Computed values

| Formula | Space group | System | Functional | Remark | Result |
|---|---|---|---|---|---|
| MgSc2C2 | P-6m2 | (0001) biaxial strain, ε = +0.5% | MACE-MPA-0 (machine-learned potential) | - | strain energy per atom 0.509 meV/atom; average of the two in-plane principal stresses (tension taken as positive) 1.090 GPa |
| NbW3S2Se6 | P3m1 | (0001) biaxial strain, ε = +1.2% | r2SCAN+D3(BJ) | - | cell volume per atom 20.6 Å3/atom |
| MnCo6 | Cmcm | - | DFT (PBEsol) | doubtful | average DOS within approximately ±0.4 eV of the Fermi level 1.406 states/eV per atom; spin polarization near the Fermi level -24.35 %; max. atomic spin moment m_s 1.298 Bohr magnetons |
| MgHfFe2Pt2 | Imm2 | (001) biaxial strain, ε = +1% | MACE-MPA-0 (machine-learned potential) | - | strain energy per atom 2.372 meV/atom; average of the two in-plane principal stresses (tension taken as positive) 2.374 GPa |